Simulation summary

formula  symmetry  theory  formation energy [eV per atom]
Pb5MgSe3Te3  P3m1  MACE-MPA-0 (machine-learned potential)  -0.57
CdMgSe6Zn4  Cm  MACE-MPA-0 (machine-learned potential)  -0.79